Formula & Symmetry & Method & Result \\
\hline
NbV2Sn & P4/mmm & r2SCAN meta-GGA & mean imaginary part of the interband dielectric function from 800 to 2500 nm 31 \\
cubic Hg3TeO6 & Ia-3 & r2SCAN meta-GGA & E_form -0.71 eV atom⁻¹ \\
tetragonal AlGa3Mg4Sr2 & P-4m2 & r2SCAN meta-GGA & nearest-neighbour bond length d(Mg–Ga) 2.70 Å; nearest-neighbour bond length d(Mg–Al) 2.80 Å; nearest-neighbour bond length d(Sr–Ga) 3.47 Å \\
triclinic palladium hexafluoroantimonate (PdSb2F12) & P-1 & r²SCAN+rVV10 & principal EFG component V_zz at the Sb site -8.73 ×10²¹ V/m²; antimony electric field gradient (EFG) asymmetry parameter 0.89; Sb quadrupolar coupling constant C_Q (absolute value) 115 MHz; highest NQR transition frequency for Sb 30.9 MHz \\
trigonal ZnCdBa2O2Se2 & P3m1 & r2SCAN meta-GGA & principal EFG component V_zz at the Cd site -9.72 ×10²¹ V/m²; cadmium electric field gradient (EFG) asymmetry parameter 0.00; principal EFG component V_zz at the Zn site -7.55 ×10²¹ V/m²; zinc electric field gradient (EFG) asymmetry parameter 0.00; Zn quadrupolar coupling constant C_Q (absolute value) 22.3 MHz; highest NQR transition frequency for Zn 6.68 MHz \\
orthorhombic ZnMg2Ca3 & Cmcm & r2SCAN meta-GGA & E_form -0.06 eV atom⁻¹ \\
cubic IrCeNaH6 & F-43m & r2SCAN meta-GGA & average Bader charge of Na 0.85 e; average Bader charge of Ce 1.75 e; average Bader charge of Ir -0.16 e; average Bader charge of H -0.41 e \\
Mg4ZrN4 & P-1 & r2SCAN meta-GGA & single-crystal elastic constant C11 216 GPa; single-crystal elastic constant C12 47.6 GPa; single-crystal elastic constant C13 80.2 GPa; single-crystal elastic constant C22 230 GPa; single-crystal elastic constant C23 50.1 GPa; single-crystal elastic constant C33 227 GPa \\
triclinic Cu2CoTi3P6O24 & P1 & HSE06 hybrid DFT & theoretical minimum direct band gap 0.71 eV \\
monoclinic Sc4AsPTe2 & P2/m & r2SCAN meta-GGA & optical reflectivity R at 450 nm 32 %; optical reflectivity R at 550 nm 33 %; optical reflectivity R at 633 nm 34 %; optical reflectivity R at 650 nm 34 % \\
monoclinic Pu2Cl5 & C2/c & r²SCAN+U & total magnetic moment per atom 1.57 μ_B/atom \\
rhombohedral PuK2RbI6 & R3 & r²SCAN+rVV10 & theoretical E_g 1.07 eV \\